Calculated properties

Within r2SCAN+rVV10, the reaction Ru(PhEt)(Et-chd) → Ru(PhEt)* + Et-chd (with further changes of bonds; Ru(PhEt)(Et-chd) = (1-ethyl-1,4-cyclohexadiene)(ethylbenzene)ruthenium) on TiN(111) with a full monolayer of O at the next-layer N lattice sites and 1/3 ML H bonded to O (supercell area of 0.93 nm²) (remark: not checked against measurements; other bonds change too) is found to have a reaction energy including product desorption, relative to the separated reactants of 0.32 eV.
MoO2Cl2 adsorbed on aminated monoclinic HfO2(001), with 3.8 bridging NH2 and 3.8 bridging OH per nm² (1.06 nm² cell) was studied in optB88-vdW//r2SCAN+rVV10 (remark: not checked against measurements; the slab has a lower form), where its ΔE_ads for the molecularly adsorbed state (negative = stable) equals -1.68 eV.
The reaction Ru(tmm)(CO)3 → Ru(tmm)(CO)2* + CO (Ru(tmm)(CO)3 = tricarbonyl(trimethylenemethane)ruthenium) at a full inhibitor layer of phenylphosphonic acid (bound by PhPO3H2 + OH* → PC6H6O3* + H2O; 3.4 per nm²) on amorphous SiO₂ with 4.1 OH per 100 Å² of surface (supercell area of 1.45 nm²) was studied in optB88-vdW//r2SCAN+rVV10 (remark: not checked against measurements; from a constrained structure, not a true saddle; one patch of a glass that a learned potential made; the slab has a lower form), where its transition-state energy relative to the separated reactants equals 5.64 eV, its E_TS − E_IS, with the adsorbed state as initial state (IS) equals 6.38 eV and its inhibitor-induced shift in transition-state energy (inhibited minus uninhibited surface, each at its best site) equals 4.93 eV.
Within optB88-vdW//r2SCAN+rVV10, the reaction Ru(tmm)(CO)3 → Ru(tmm)(CO)2* + CO* (Ru(tmm)(CO)3 = tricarbonyl(trimethylenemethane)ruthenium) at a full inhibitor layer of HCOOH (bound by HCOOH → CHO2* + ½ H2; 6.7 per nm²), less one molecule per cell, on Cu (111), bare (supercell area of 1.48 nm²) (remark: not checked against measurements; the inhibitors move aside, over an unknown barrier) is found to have an energy change of reaction from isolated reactants to adsorbed products of -0.02 eV.